DFT results

Within PBEsol (partly with r2SCAN force constants) + T-matrix and Boltzmann transport, a Cu-on-C substitution in 4H-CSi (P6₃mc) (polytype 4H, site C(k), defect charge +3, Cu off-site after relaxation, defect density 1e20 cm^-3, scattering by free carriers excluded) (remark: the same calculation in r2SCAN missed its lab check on dopants that give free carriers; from a small supercell, whose images affect the defect strongly) is found to have a mean phonon-defect scattering rate at 2 THz (mass perturbation only) of 0.32 ns⁻¹, a mean phonon-defect scattering rate at 3 THz (mass perturbation only) of 2.0 ns⁻¹, a mean phonon-defect scattering rate at 4 THz (mass perturbation only) of 9.1 ns⁻¹, a mean phonon-defect scattering rate at 6 THz (mass perturbation only) of 140 ns⁻¹, a mean phonon-defect scattering rate at 8 THz (mass perturbation only) of 92 ns⁻¹ and a mean phonon-defect scattering rate at 12 THz (mass perturbation only) of 55 ns⁻¹.
Within r2SCAN + T-matrix and Boltzmann transport, a Hf-on-Ga substitution in monoclinic Ga₂O₃ (1×10²⁰ defects per cm³ on octahedral gallium sites, each of charge +1, ignoring scattering by free electrons and holes) (remark: this method missed its lab check on dopants that give free carriers; the longest shear waves are probably too slow) is found to have a mean phonon-defect scattering rate at 1 THz (mass perturbation only) of 0.23 ns⁻¹.
Within r2SCAN + T-matrix and Boltzmann transport, a S-on-O substitution in wurtzite OZn (P6₃mc) (with 1 × 10²⁰ cm⁻³ of charge-neutral defects) (remark: this method missed its lab check; the longest shear waves are probably too slow) is found to have a mean phonon-defect scattering rate at 0.5 THz (mass perturbation only) of 0.00073 ns⁻¹ and a mean phonon-defect scattering rate at 1 THz (mass perturbation only) of 0.011 ns⁻¹.
Sb on Al's site in wurtzite AlN (P63mc) (charge +2, no free-carrier scattering, 1e20 defects/cm³) was studied in r2SCAN + T-matrix and Boltzmann transport (remark: this method missed its lab check on dopants that give free carriers), where its mean phonon-defect scattering rate at 2 THz (mass perturbation only) equals 2.0 ns⁻¹, its mean phonon-defect scattering rate at 3 THz (mass perturbation only) equals 18 ns⁻¹, its mean phonon-defect scattering rate at 4 THz (mass perturbation only) equals 170 ns⁻¹, its mean phonon-defect scattering rate at 6 THz (mass perturbation only) equals 140 ns⁻¹, its mean phonon-defect scattering rate at 8 THz (mass perturbation only) equals 58 ns⁻¹ and its mean phonon-defect scattering rate at 12 THz (mass perturbation only) equals 70 ns⁻¹.
W at a substitutional site in Si-I (neutral defect with 2 unpaired electrons, concentration 1 × 10²⁰ cm⁻³) was studied in r2SCAN + T-matrix and Boltzmann transport (remark: this method missed its lab check; leaves out scattering by the defect's spin or reorientation), where its mean phonon-defect scattering rate at 1 THz (mass perturbation only) equals 1.1 ns⁻¹, its mean phonon-defect scattering rate at 1.5 THz (mass perturbation only) equals 9.5 ns⁻¹, its mean phonon-defect scattering rate at 2 THz (mass perturbation only) equals 96 ns⁻¹, its mean phonon-defect scattering rate at 3 THz (mass perturbation only) equals 180 ns⁻¹, its mean phonon-defect scattering rate at 4 THz (mass perturbation only) equals 78 ns⁻¹ and its mean phonon-defect scattering rate at 6 THz (mass perturbation only) equals 73 ns⁻¹.
A Sb-on-Zn substitution in GaInO₄Zn (R3m) (ordered cell, defect charge +3, defect density 1e20 cm⁻³, scattering by free carriers not included) was studied in HSE06 (partly with r2SCAN force constants) + T-matrix and Boltzmann transport (remark: the same calculation in r2SCAN missed its lab check on dopants that give free carriers; the real, disordered material conducts heat much less well), where its mean phonon-defect scattering rate at 0.5 THz (mass perturbation only) equals 0.0037 ns⁻¹, its mean phonon-defect scattering rate at 1 THz (mass perturbation only) equals 0.068 ns⁻¹, its mean phonon-defect scattering rate at 1.5 THz (mass perturbation only) equals 0.45 ns⁻¹, its mean phonon-defect scattering rate at 2 THz (mass perturbation only) equals 2.6 ns⁻¹, its mean phonon-defect scattering rate at 3 THz (mass perturbation only) equals 25 ns⁻¹ and its mean phonon-defect scattering rate at 4 THz (mass perturbation only) equals 40 ns⁻¹.